Calculated properties

We ran r2SCAN meta-GGA on Y₂Ni₃ in Cmce and found that its distance between nearest nickel atoms is 2.42 Å and its d_NN(Y–Ni) is 2.82 Å.
When CaRh₂Sb₂ in P4/nmm is calculated with r2SCAN meta-GGA, the orbital-resolved DOS at E_F for Ca 3d (eV⁻¹ per Ca atom) is 0.31, the orbital-resolved DOS at E_F for Rh 4d (eV⁻¹ per Rh atom) is 0.61, the orbital-resolved DOS at E_F for Sb 5s (eV⁻¹ per Sb atom) is 0.058 and the orbital-resolved DOS at E_F for Sb 5p (eV⁻¹ per Sb atom) is 0.36.